The reaction PCl3(g) → PCl2* + Cl* (dissociative adsorption; the two halves go to opposite ends of two neighbouring dimers) at whichever two nearby dimer atoms give the lowest path (bare Si and bare Si) on clean Si(001)-(2×1) surface (2.36 nm² cell) was studied in transition-state theory on HSE06-D3(BJ)//r²SCAN+rVV10 (remark: r2SCAN+rVV10 missed its lab check on barriers), where its log10(rate/s⁻¹) per free site from the gas at 1 Torr, 600 °C equals 3.9, its log10(rate/s⁻¹) per free site from the gas at 1 Torr, 800 °C equals 3.4, its log10(rate/s⁻¹) per free site from the gas at 1 Torr, 1000 °C equals 3.1, its log10 of the rate coefficient in s⁻¹ for crossing the barrier out of the adsorbed state at 400 °C equals 8.5, its log10 of the rate coefficient in s⁻¹ for crossing the barrier out of the adsorbed state at 600 °C equals 9.5 and its log10 of the rate coefficient in s⁻¹ for crossing the barrier out of the adsorbed state at 800 °C equals 10.1. Within transition-state theory on HSE06-D3(BJ)//r²SCAN+rVV10 with a CCSD(T) cluster correction, the etch step (*O)SiF3 + COF2(g) → *OCOF + SiF4(g) (COF2 breaking the last Si-O back bond; once the site has reacted with 1 HF) on SiO2 (amorphous, F coverage 4.1 nm⁻²) (at the Si that starts bonded to F at 1.56, F at 1.57, F at 1.57 and O at 1.61 Å, whose 1.61 Å bond breaks, 1.45 nm² cell) (remark: r2SCAN+rVV10 missed its lab check on barriers; one patch of a glass that a learned potential made; one site of one small amorphous model; the surface is metastable, as it has a lower form) is found to have a log10(r/s⁻¹) for barrier crossing per vacant site from the gas at 1 Torr and 25 °C of -23.7, a log10(r/s⁻¹) for barrier crossing per vacant site from the gas at 1 Torr and 250 °C of -13.5, a log10(r/s⁻¹) for barrier crossing per vacant site from the gas at 1 Torr and 600 °C of -7.9, a common logarithm of the rate coefficient in s⁻¹ for crossing the barrier from the adsorbed state at 25 °C of -15.9 and a common logarithm of the rate coefficient in s⁻¹ for crossing the barrier from the adsorbed state at 250 °C of -4.8.